Simulation summary

When BH<sub>2</sub>(ads) on Rh(211) at a preadsorbed hfac coverage of 1.7 nm⁻² (1.78 nm² cell, hfac: hexafluoroacetylacetonate) is calculated with rev-vdW-DF2 (remark: the layer has a lower arrangement that the search missed; the search may have missed a lower arrangement of the layer), the q<sub>Bader</sub>(ads) is 0.02 e, the ΔWF on adsorption is -0.01 eV and the maximum harmonic vibrational wavenumber of the adsorbate is 1680 cm-1.

We ran rev-vdW-DF2 on CH<sub>3</sub>CHCH* on NiSi(010) (Ni/Si termination, cell with b < a < c) and found that its q<sub>Bader</sub>(ads) is -1.39 e, its adsorbate-induced work function change, one adsorbate per 1.16 nm² is -0.34 eV and its maximum harmonic vibrational wavenumber of the adsorbate is 3007 cm-1.